Computed values

Within MACE-MPA-0 (machine-learned potential), Ge4N4OS (Cm) (-2% biaxial strain in the (001) plane) is found to have an energy relative to the unstrained cell of 7.193 meV/atom and a mean in-plane stress, positive in tension of -4.061 GPa.

Within PET-OMat-S (machine-learned potential), FePtPdNi (Cmmm) is found to have a bulk modulus of 157 GPa.